First-principles data

When P63/mmc CuS(0001) on Fm-3m Co(111) is calculated with r2SCAN+rVV10, the work of separation is 3.16 J/m², the shortest nearest-neighbour distance across the interface is 2.16 angstrom and the contact potential difference V_CPD is -1.39 eV. When the B6As (0001)/SrN2O6 (111) interface is calculated with r2SCAN+rVV10, the work of separation is 2.16 J/m², the shortest nearest-neighbour distance across the interface is 1.30 angstrom and the interface dipole Δ is -1.20 eV. We ran r2SCAN on a-YO1.09N0.27 on Si (remark: a learned potential made the glass; this method failed its lab check) and found that its dielectric film density is 4.859 g/cm^3 and its insulator ε∞ is 4.306. We ran r2SCAN+rVV10 with HSE06 band edges on the cubic La2O3 (110)/orthorhombic BaTiO3 (010) interface and found that its ΔEv (La2O3 relative to BaTiO3) is 0.30 eV and its ΔEc (La2O3 relative to BaTiO3) is 1.70 eV. When the KMnF3 (100)/orthorhombic BaTiO3 (100) interface is calculated with r2SCAN+rVV10 with HSE06 band edges, the ΔEv (KMnF3 relative to BaTiO3) is 0.55 eV and the ΔEc (KMnF3 relative to BaTiO3) is 2.12 eV. We ran dielectric-dependent PBE0 on a-Sc0.8Si0.2O0.97N0.42 on GaN (remark: a learned potential made the glass) and found that its calculated band gap of the dielectric is 4.718 eV. We ran r2SCAN+rVV10 on P31c Si3N4(10-10) on R-3m GeSb2Te4(0001) and found that its work of separation is 0.94 J/m², its shortest nearest-neighbour distance across the interface is 2.05 angstrom and its interface dipole Δ is -0.06 eV. When the WSe2 (0001)/MoSe2 (0001) interface is calculated with r2SCAN+rVV10 with HSE06 band edges, the ΔEv (WSe2 relative to MoSe2) is 0.17 eV and the ΔEc (WSe2 relative to MoSe2) is 0.18 eV. When the interface of WSe2 with MoSe2 is measured, the valence band offset is 300 meV (WSe2's edge is the higher, monolayer heterobilayer, valence band edge at K, sub-micrometer ARPES).